Compound; Space group; Functional; Result
Sr2RhPd3Ge4; P-4m2; r²SCAN; K_0 94 GPa
Ge₃SeS₂; No. 11; r2SCAN+rVV10; K_0 30 GPa
Ba2Cu5Zn12; R-3m; r²SCAN; "CIELAB lightness L* 87; a* (CIELAB colour) -2; CIELAB yellow-blue coordinate b* 2; CIELAB chroma 2"
Sc4OsCl4; C2/c; r²SCAN; "avg. Bader charge (Sc) 1.59 e; avg. Bader charge (Os) -3.07 e; avg. Bader charge (Cl) -0.82 e"
Y₈GaP₃Se₄; No. 166; r²SCAN; Fermi-level density of states 0.27 per eV per atom
ScRu₂Si; No. 225; r²SCAN; Fermi-level density of states 0.85 per eV per atom
CaY₂Te₃; No. 164; r2SCAN+rVV10; "average Bader volume per Ca atom 14.6 Å³; average Bader volume per Y atom 17.4 Å³; average Bader volume per Te atom 43.1 Å³"
ZrRuB4; Cmmm; r²SCAN; "Re(ε) at 633 nm 3.6; imaginary part of the dielectric function at 633 nm 21"
TaCoAu; No. 107; r²SCAN; "logarithmic volume derivative of the magnetic moment 1.74; B 212 GPa"
SrCaCu(PO₄)₂; No. 2; r²SCAN; "DOS effective mass m_d* of the conduction band 21 m_e; N_C (300 K) 2.4e+21 per cm³; energy distance to the next-lowest conduction band with the same spin orientation 0.02 eV; effective mass of holes 43 m_e; hole DOS effective mass 22 m_e; effective density of states in the valence band at room temperature 2.6e+21 per cm³"
Y₃AgGa₃; No. 12; r²SCAN; volume 22.7 Å³ per atom
NaBC₄O₈ (sodium bis(oxalate)borate); No. 63; r²SCAN; E_f -1.52 eV/atom
PdAsO₄; No. 15; r²SCAN; "effective mass of electrons at an angle of 16° to the normal of the ab plane 10 m_e; effective mass of electrons at an angle of 16° to the crystallographic a axis 22 m_e; b-axis electron effective mass 24 m_e"
CaFe₂Al₂B; No. 123; r²SCAN; "modulus of the boron nuclear quadrupole coupling e²Qq/h 1.64 MHz; highest-frequency B NQR line 0.819 MHz"
SbPO₂Cl₆; No. 14; r2SCAN+rVV10; electron effective mass 2.20 m_e
CsYZnTe3; Cmcm; r2SCAN+rVV10; "elastic modulus c44 7.5 GPa; elastic modulus c55 18.1 GPa; elastic modulus c66 15.7 GPa"